| crystal | system | method | remark | segregation energy from its most stable site in bulk Mo (negative if bound) (most stable site) [eV] |
|---|---|---|---|---|
| W at the bcc Mo Σ5(001) twist boundary | solute concentration per unit boundary area: 1.01 nm⁻² | PBEsol | the same calculation in r2SCAN missed its lab check; the solute's site lies off the boundary plane | 0.03 |